First-principles data

When GdNiSi2 (space group Cmcm) is calculated with r2SCAN, the Fermi-level DOS projected onto Gd 5d orbitals (per eV per Gd atom) is 0.46, the Fermi-level DOS projected onto Gd 4f orbitals (per eV per Gd atom) is 0.040, the Fermi-level DOS projected onto Ni 3d orbitals (per eV per Ni atom) is 0.32 and the Fermi-level DOS projected onto Si 3p orbitals (per eV per Si atom) is 0.20.
When TlPbI2Cl (space group Cmcm) is calculated with r²SCAN+rVV10, the m_e*[001] is 0.39 m_e, the electron effective mass along b is 0.49 m_e and the effective electron mass in the a direction is 0.51 m_e.
When AgAu3 (space group I4/mmm) is calculated with r2SCAN, the density of states at the Fermi level with spin-orbit coupling is 0.26 per eV per atom.
When La4MgGa2 (space group R-3m) is calculated with r2SCAN, the La 5d PDOS per atom integrated over occupied states is 2.3, the lanthanum 5d band centre (filled states only, Fermi level at zero) is -1.33 eV, the La 4f PDOS per atom integrated over occupied states is 0.1, the lanthanum 4f band centre (filled states only, Fermi level at zero) is -0.89 eV, the Ga 4s PDOS per atom integrated over occupied states is 1.2 and the gallium 4s band centre (filled states only, Fermi level at zero) is -5.84 eV.
When Li7Nb8O24 (space group P1) is calculated with r2SCAN, the Nb 4d PDOS per atom integrated over occupied states is 2.5, the occupied Nb 4d band center relative to the valence band maximum is -3.31 eV, the O 2p PDOS per atom integrated over occupied states is 4.9 and the occupied O 2p band center relative to the valence band maximum is -1.91 eV.
When SrCr3(BO3)4 (space group R32) is calculated with r²SCAN+U, the average Bader volume of Sr is 15.3 Å3, the average Bader volume of Cr is 7.5 Å3, the average Bader volume of B is 1.5 Å3 and the average Bader volume of O is 12.8 Å3.
We ran r2SCAN on ZnH2C4O4 (space group C2/c) and found that its average Zn Bader charge is 1.41 e, its average H Bader charge is 0.13 e, its average C Bader charge is 0.84 e and its average O Bader charge is -1.25 e.
We ran r2SCAN on Sr2Pd9Al16 (space group Immm) and found that its imaginary dielectric function ε_2 (interband only) at 3 eV is 12 and its imaginary dielectric function ε_2 (interband only) at 5 eV is 5.8.
When CsAgLaBr6 (space group C2) is calculated with r²SCAN+rVV10, the convex hull distance ΔE_hull is 131 meV/atom, the cohesion energy is 3.40 eV/atom and the mass per unit volume is 3.99 g cm⁻³.
We ran r2SCAN on CrMnP (space group P-62m) and found that its calculated VBM–CBM gap is 0.00 eV.
When Na2VOF4 (space group C2/c) is calculated with r²SCAN+U, the first-neighbor distance r(V–O) is 1.60 Å, the first-neighbor distance r(V–F) is 1.90 Å and the first-neighbor distance r(Na–F) is 2.24 Å.
We ran r2SCAN on MgNi2Al9 (space group I41/amd) and found that its average volume per atom is 15.6 Å³ per atom.
We ran r2SCAN on Cr2Pd6Au (space group Fmmm) and found that its Drude plasma frequency is 3.08 eV, its rms band velocity at the Fermi level is 2.40 ×10⁵ m/s, its ρ_0 × λ is 15.2 ×10⁻¹⁶ Ω m², its minimum plasma energy ħω_p is 2.64 eV, its maximum Drude plasma frequency is 3.51 eV and its figure of merit ρλ along the optimal transport axis is 12.4 ×10⁻¹⁶ Ω m².
When Ti6AlAs2 (space group P-62m) is calculated with r2SCAN, the DOS at the Fermi level is 0.36 per eV per atom.
When TaCrNi14 (space group P4/mmm) is calculated with r2SCAN, the Ni–Ni nearest-neighbor distance is 2.45 Å, the first-neighbor distance r(Cr–Ni) is 2.50 Å and the first-neighbor distance r(Ta–Ni) is 2.50 Å.
We ran r²SCAN+rVV10 on C9H10ClNO3 (space group Cc) and found that its absolute value of eQV_zz/h at the chlorine nucleus is 70.4 MHz and its highest Cl NQR frequency is 35.2 MHz.